DFT results

Compound	Space group	Method	Volume [Å³ per atom]
SrNi2F6	P-31m	r2SCAN+U	13.9